We ran HSE06 ΔSCF on r2SCAN+rVV10 geometries on a C atom (bonded to 3 H and Si; one of 3 alike) of intact adsorbed SiMe3(NMe2) on non-crystalline HfO2 carrying 6.7 OH per nm² of surface (at a coverage of 0.84/nm²) (remark: its lab check passed, but had no case like this; one small patch, and a learned potential made the glass) and found that its C 1s binding energy (referenced to the vacuum level of the adsorbate-free surface, calibrated to one measured line) is 289.10 eV. When gaseous TeO3 (name: tellurium trioxide) is calculated with PBE0-D3(BJ)//ωB97X-D3(BJ) (remark: this method's mean absolute error is over its lab check's limit), the AEA is 3.89 eV.